Calculated properties

| formula | case | functional | remark | ¹⁷⁷Hf Fermi contact hyperfine interaction [MHz] | b(¹⁷⁷Hf) in A∥ = a + 2b [MHz] |
|---|---|---|---|---|---|
| monoclinic HfO2 | interstitial Fe atom, charge 0, spin 1, about C1 symmetry, nucleus: Hf with 7 O at 2.09 to 2.25 Å and 1 Fe at 2.62 Å, 2.62 Å from the atom with the most spin | DD-PBE0 on HSE06 geometries | hardly checked against measurements for such a metal; the orbital term is left out, and may be large; the isotropic part lacks core polarization | -10.8 | -1.19 |